SiH3N(CH3)2 on N(CH3)2-precovered (3.8 nm⁻²) Ni-terminated δ-Ni2Si(100), b<a<c, 1.05 nm² cell | rev-vdW-DF2 (remark: the surface itself rearranges; the layer rearranges into a higher form than its reference, and a lower one may exist) | d_min(Si–Ni), adsorbate Si to surface Ni: 2.27 angstrom | d_min(H–Ni), adsorbate H to surface Ni: 1.52 angstrom | d(C–N) in the adsorbate: 1.45 angstrom | d(N–Si) in the adsorbate: 1.75 angstrom | maximum Si–H bond distance in the adsorbate: 1.77 angstrom
molybdenum disilicide in I4/mmm, diffusion of interstitial Fe | RPBE on r2SCAN geometries (remark: not checked against measurements; may not be converged with the cell's size) | formation energy of the highest transition state for Fe migration, referenced to bulk Fe: 5.79 eV
bare Ag(111), ordered monolayer of the sulfonic acid C6H6O3S (R-SO3H → RSO3* + ½ H2, R = phenyl), 3.47 molecules per nm², 1 per cell | rev-vdW-DF2 | average number of bonds anchoring the adsorbate to the surface: 3 per molecule | average O–Ag bond length (molecule–surface): 2.35 angstrom
amorphous In-Zn oxide (In:Zn = 1:2), O atom (bonded to 4 Zn; 3.54 Å from the defect) at an O vacancy (charge +2; the missing O was bonded to 3 Zn; nearest metals Zn at 2.1 Å, Zn at 2.2 Å, Zn at 2.8 Å, Zn at 2.8 Å and Zn at 3.2 Å) | HSE06 on r2SCAN geometries (remark: such values missed their lab check; a learned potential made the glass) | C_Q(¹⁷O): 2.46 MHz
a single Y adatom on Ta(110) | r2SCAN+rVV10 | nearest-neighbor Ta distance at the saddle point of the minimum-barrier hop: 2.87 angstrom | saddle-point height over the outermost atom of the clean surface, lowest-energy hopping path: 2.39 angstrom | net atomic charge from Bader analysis at the saddle of the easiest hop: 1.10 e | unsigned Hirshfeld spin moment of the adatom in the transition state for the easiest hop: 0.00 μ_B
calcium- and zirconium-codoped wurtzite AlN, with 8.33% and 8.33% of cation sites occupied, respectively, (0001) film at -3% biaxial strain, one quasi-random Al40Ca4Zr4N48 cell, uniform polarization reversal through the layered hexagonal structure | r2SCAN+rVV10 (remark: this method missed its lab check; real films switch at far lower fields) | intrinsic coercive field for forward switching, from the steepest slope of the energy path: 48.8 MV/cm | intrinsic Ec from the steepest slope of the path (backward): 46.6 MV/cm
a free-standing (011) film of 5 cation layers cut from polar orthorhombic (Pmn21) HfO2, indexed on a 3.4 × 5.1 × 3.8 Å cell, with 2 × (O replaced by NH) on each face per 43 Å² cell | r2SCAN+rVV10 (remark: not checked against measurements; it may have no barrier to the lower form; only metastable) | ⟨M–O⟩ bond length of 4-coordinated O at the positive polar (P⁺) termination: 2.20 angstrom | mean Bader partial charge on oxygen atoms bridging 4 cations at the face toward which the polarization points: -1.34 e
Mo in Im-3m, randomly placed In atoms on Mo sites, 12.0 per 100 lattice sites | PBEsol | rms displacement u_rms of atoms from their lattice sites: 0.09 angstrom | largest principal lattice strain in any cell vs. the perfect crystal at the same volume (±2 points): 0.1 %
hexagonal La2O3 in P-3m1, Ge on La's site next to Zr on La's site, in its lowest form at each charge | r2SCAN (remark: not checked against measurements) | relaxation volume for q = +2, EF at the VBM: -5.4 Å³ | ΔV_rel (q = +2, EF = EC): -4.8 Å³ | strain derivative of the defect formation energy, dE_f/dε, for biaxial tension in the (001) plane, q = +2, EF at the VBM: 421 meV/% | rate of change of the formation energy with uniaxial-stress tensile strain along [100], q = +2, Fermi energy at the valence band edge, lowest value over orientations: 79 meV/% | max ∂E_form/∂ε for [100] uniaxial stress, tension positive, maximum taken over orientations, charge state q = +2, εF = VBM: 81 meV/%
N on O's site with added H near the interface of amorphous SiO2 on amorphous InGaZnO4, 3.0 Å into the amorphous InGaZnO4 from interface 1 | HSE06 (remark: one site in one model; its depth differs with its charge) | net magnetic moment (spin only) in charge state +4: 0.00 μ_B
Cu at the coincidence boundary between Rh (111) and Ti (0001), one solute atom per 1.00 nm², matched at 16:13 surface cells, rotated by 13.9°, Ti strained by 1.6% and 1.6% | PBEsol (remark: not checked against measurements; an idealized interface, with no sites tried inside the Ti; a lower structure may exist) | E_seg at the most favorable segregation site, relative to a substitutional site in bulk Rh (negative if bound): -0.22 eV
single H trapped at an O vacancy in amorphous In–W–O with an In:W cation ratio of 5:1 | DD-PBE0 (remark: a learned potential made the glass; not checked against measurements; leaves out levels buried in the valence band; some of its traps are shallow in r2SCAN, and may ionise in a larger cell) | standard deviation across sites of the occupied Kohn–Sham defect state energy, in the -1 charge state: 0.41 eV
gaseous AlMe(OMe)2, name: dimethoxo(methyl)aluminium | binary-encounter-Bethe (BEB) theory on G0W0 levels//ωB97X-D3(BJ) (remark: not checked against measurements) | total ionization cross section at an incident electron energy of 100 eV: 15.3 Å² | total ionization cross section at an incident electron energy of 200 eV: 12.3 Å² | total ionization cross section at an incident electron energy of 500 eV: 7.30 Å² | total ionization cross section at an incident electron energy of 1000 eV: 4.44 Å²
amorphous mixed oxide of indium, gallium and zinc in the atomic proportions 3:2:1, O atom (bonded to 3 In and 1 Ga at 2.00 to 2.19 Å), defect-free, quenched sample 6 | HSE06 on r2SCAN geometries (remark: such values missed their lab check; a learned potential made the glass; the sign means little, as η is near 1) | C_Q(¹⁷O): 3.40 MHz
single layer of MoS2, modified by S→F substitution at 2.9 per nm², recoil ejection of MoF from the surface, kick along the outward normal to the group MoF as a whole with ligands that it shared with its neighbours, which has 5 Mo-S and 1 F-Mo bonds to the surface and whose Mo lies 1.53 Å below the highest atom, 1.40 nm² cell at 0 K | r2SCAN (remark: not checked against measurements) | energy required to fully detach neutral MoF without re-optimisation of either fragment: 11.10 eV
zinc-blende SiGe in F-43m, Hg on Si's site, an ordered alloy, charge 0, spin 1, about C3v symmetry, nucleus: Si with 4 Ge at 2.36 to 2.41 Å, 2.36 Å from the atom with the most spin, mean of 3 alike | HSE06 (remark: the ground state is unsure; the isotropic part lacks core polarization) | ²⁹Si A-tensor principal component of least magnitude: 2.67 MHz | intermediate-magnitude principal value of the ²⁹Si hyperfine tensor: 4.01 MHz | ²⁹Si HF tensor principal value Aii (largest in magnitude): 4.86 MHz
initially clean W(110) with 10.6 O atoms added per nm², recoil ejection of O from the surface, kick along the outward normal to the O atom, which has 3 O-W bonds to the surface and is outermost, 0.85 nm² cell at 0 K, one trajectory after a recoil of 7.486 eV | r2SCAN molecular dynamics | sphere-integrated magnetic moment on the O after 5.9 fs: 0.00 μ_B | sphere-integrated magnetic moment on the O after 13.4 fs: 0.00 μ_B | sphere-integrated magnetic moment on the O after 24.58 fs: 1.16 μ_B | sphere-integrated magnetic moment on the O after 37.37 fs: 1.34 μ_B | sphere-integrated magnetic moment on the O after 58.37 fs: 1.45 μ_B
the reaction CH3CH2CH2C* → CH3CH2CHC* + H* on Co/Si-terminated CoSi2(110) | r2SCAN+rVV10//rev-vdW-DF2 (remark: not checked against measurements) | reaction energy with each species adsorbed separately: 0.53 eV
amorphous mixed oxide of indium, gallium and zinc in the atomic proportions 2:1:3, O atom (neighbours Zn at 1.90 Å (which has 4 O), Zn at 1.93 Å (4 O), In at 2.11 Å (6 O)), defect-free, quenched sample 4, 1 eV broadening, energy scale calibrated to ZnO's measured peak | LAK with a full core hole on r2SCAN geometries (remark: such values missed their lab check; a learned potential made the glass) | leading-edge position of the O K-edge XAS at σ_abs = 0.25 Mb: 531.86 eV | centre of gravity of the oxygen K-edge X-ray absorption spectrum over 528–548 eV: 538.31 eV | energy of the 1st of 3 peaks in the oxygen K-edge X-ray absorption spectrum: 534.3 eV | E_peak (O K-edge XAS, 2nd of 3 peaks): 537.0 eV | hν at O K-edge XAS peak 3 of 3: 545.5 eV
amorphous InGaZnO4, O atom (bonded to 2 In and 1 Ga; 3.48 Å from the defect) at an O vacancy with one H 3.4 Å away (charge -1; as H on metal; the missing O was bonded to 3 In and 1 Ga; the metals nearest to the vacant site are Ga at 1.5 Å, Zn at 1.9 Å, Ga at 2.2 Å, Zn at 3.2 Å and Ga at 3.3 Å) | LAK on r2SCAN geometries (remark: such values missed their lab check; a learned potential made the glass; metals trap two of the electrons, and in HSE06 such forms are almost never as stable as charge +1) | C_Q(¹⁷O): 5.08 MHz
pentatitanium trisilicide in P6_3/mcm, one added atom of antimony, having taken the site of one Si, which it pushed off | r2SCAN | magnetic moment on the Sb atom: 0 μ_B | relaxation volume ΔV_rel: 21.5 Å³ | shortest antimony-titanium distance: 2.69 angstrom | shortest antimony-silicon distance: 3.04 angstrom
amorphous InZnO_x (In/Zn = 2/1), mean spectrum of 64 random O atoms, defect-free, 1 eV broadening, energy scale calibrated to ZnO's measured peak | LAK with a full core hole on r2SCAN geometries (remark: not checked against measurements; a learned potential made the glass) | σ_peak of the O K-edge absorption (single peak): 0.90 Mb
diamond cubic Si in Fd-3m, interstitial Mg, charge +1, spin 1/2, about Td symmetry, nucleus: Si with 4 Si at 2.35 to 2.36 Å, 9.74 Å from the atom with the most spin, mean of 12 alike | r2SCAN on HSE06 geometries (remark: probably depends on the cell's size; sensitive to the k-mesh; the isotropic part lacks core polarization) | isotropic ²⁹Si hyperfine parameter A_iso: -4.04 MHz | ²⁹Si dipolar hyperfine coupling T (A∥ = a_iso + 2T): -0.28 MHz
amorphous In-Zn oxide (In:Zn = 1:3), O atom (bonded to 1 In and 3 Zn; 2.92 Å from the defect) at an O vacancy holding one H (charge +1; as H on metal; the missing O was bonded to 4 Zn; nearest metals Zn at 1.9 Å, Zn at 2.0 Å, Zn at 2.1 Å, Zn at 2.7 Å and Zn at 3.4 Å) | r2SCAN (remark: such values missed their lab check; a learned potential made the glass) | C_Q(¹⁷O): -2.01 MHz | EFG tensor asymmetry: 0.82
O vacancy in the vicinity of the a-Al2O3/a-HfO2 interface, 4.1 Å into the amorphous HfO2 from interface 1, at a site bonded to 3 Hf, Fermi level at the VBM of amorphous HfO2, against O2 molecules | HISS (remark: one site in one model; not checked against measurements) | formation energy of the defect with charge q = +1: 3.14 eV | formation energy of the defect with charge q = 0: 7.23 eV | formation energy of the defect with charge q = -1: 12.84 eV | formation energy of the defect with charge q = -2: 18.62 eV
monoclinic ZrO2 in P21/c, Nb on Zr's site next to interstitial H, charge +1, spin 1/2, about C1 symmetry | DD-PBE0 on HSE06 geometries | spin population summed over all H atoms: 0.02 electrons | spin population summed over all Nb atoms: 0.75 electrons | spin population summed over all O atoms: 0.19 electrons | spin population summed over all Zr atoms: 0.04 electrons
one Bi atom on a free-standing pristine ZrS2 monolayer with the octahedral 1T structure | rev-vdW-DF2 on r2SCAN+rVV10 geometries (remark: the same calculation in r2SCAN+rVV10 missed its lab check; may not be converged) | E_ads at the most favorable site, referenced to the isolated atom, positive for binding: 0.76 eV
Hf at the Cu/TiN coincidence phase boundary with (111) planes facing each other and Ti-terminated TiN, one solute atom per 0.66 nm², matched at 4:3 surface cells, rotated by 30°, TiN strained by -2.4% and -2.4% | r2SCAN (remark: this method missed its lab check; an idealized interface, with no sites tried inside the TiN; the conductor would break within itself first) | Rice-Wang strengthening energy per solute atom (positive = strengthening, negative = embrittling), solute remaining on the TiN surface: 1.01 eV | change in work of separation per unit area, solute on the TiN fracture surface: 0.24 J/m2
reaction Ir(Me-amd)(CO)2* → Ir(CO)2* + Me-amd* on Ir(111) precovered with 5.6 NH per nm², 1.61 nm² cell, Me-amd: N,N'-dimethylacetamidinate | optB88-vdW//rev-vdW-DF2 (remark: the same calculation in rev-vdW-DF2 missed its lab check on clean surfaces' barriers; the layer has a lower arrangement that the search missed; the layer rearranges into a higher form than its reference, and a lower one may exist; the search may have missed a lower arrangement of the layer) | transition-state energy relative to the adsorbed reactant: 0.38 eV | transition-state energy referenced to the vapor-phase reactant: -2.06 eV | ΔEa,app (covered − clean), with gas-phase reference states: 0.97 eV
the reaction Si2H6* → 2 SiH3* on Si-terminated NiSi2(111) precovered with 1.7 PF3 per nm², 1.15 nm² cell | harmonic transition-state theory on rev-vdW-DF2 (remark: this method missed its lab check on clean surfaces' barriers; an adsorbed state may be short-lived; only an estimate, as no saddle converged) | log10 of the reverse reaction rate per site in s⁻¹ at unit coverages and 300 °C: -4.5
Cl-terminated Ge(001)-(2×1) except at the reaction site, reaction SnCl2(g) → SnCl2* (addition to dangling bonds; the Sn atom bridges the two sites) at the two atoms of one dimer (bare Ge and bare Ge), 2.56 nm² cell | RPBE//r2SCAN+rVV10 (remark: not checked against measurements; one of the step's bonds has already formed) | reactant adsorption energy (negative if bound): 0.85 eV
cubic gallium arsenide, Co_Ga defect, charge -1, spin 3/2, about Td symmetry, nucleus: As with 4 Ga at 2.45 to 2.46 Å, 6.18 Å from the atom with the most spin, mean of 12 alike | PBEsol on HSE06 geometries | ⁷⁵As nuclear quadrupole coupling constant: -5.21 MHz | Voronoi spin population of the atom: 0.015 electrons